{"compound": "K₄ZnBi₂", "space_group": "R-3m", "method": "r2SCAN+rVV10", "net moment [μB per atom]": 0.0}
{"compound": "double perovskite barium nickel tungstate", "method": "DFT-r2SCAN", "net moment [μB per atom]": 0.0}
{"compound": "MnAu₈", "space_group": "I4/mmm", "method": "r2SCAN+rVV10", "net moment [μB per atom]": 0.0}
{"compound": "Cu₂MgSiS₄", "space_group": "I-42m", "method": "HSE06+D3", "net moment [μB per atom]": 0.0}
{"compound": "Ga4S", "space_group": "I4/m", "method": "r2SCAN+rVV10", "net moment [μB per atom]": 0.0}
{"compound": "GdAgTe2", "space_group": "P-421m", "method": "r2SCAN+rVV10", "net moment [μB per atom]": 0.0}
{"compound": "Tb₃Co₂Ge₇", "space_group": "Cmmm", "method": "DFT-r2SCAN", "remark": "4f moments left out", "net moment [μB per atom]": 0.0}
{"compound": "Ti5Al2Sn", "space_group": "I4/mmm", "method": "DFT-r2SCAN", "remark": "the magnetic order is undecided", "net moment [μB per atom]": 0.0}
{"compound": "NaCd₂InTe₄", "space_group": "I-42m", "method": "DFT-HSE06", "net moment [μB per atom]": 0.0}
{"compound": "In2MoO6", "space_group": "P42/mnm", "method": "r2SCAN+U", "net moment [μB per atom]": 0.0}
{"compound": "ZrTiPd", "space_group": "Amm2", "method": "DFT-r2SCAN", "remark": "the magnetic order is undecided", "net moment [μB per atom]": 0.1}
{"compound": "BaNi3V2O8(OH)2", "space_group": "R-3m", "method": "r2SCAN+U", "net moment [μB per atom]": 0.0}
{"compound": "Ni", "space_group": "Fm-3m", "method": "DFT-r2SCAN", "net moment [μB per atom]": 0.7, "lab value": "saturation moment per atom = 0.6 μB (bulk)"}
{"compound": "NaDyO₂", "space_group": "I4₁/amd", "method": "DFT-r2SCAN", "remark": "4f moments left out", "net moment [μB per atom]": 0.0}
{"compound": "La₅Si₃O₁₃", "space_group": "P6₃/m", "method": "DFT-r2SCAN", "net moment [μB per atom]": 0.0}
{"compound": "HfCuAu", "space_group": "P4/nmm", "method": "DFT-r2SCAN", "net moment [μB per atom]": 0.1}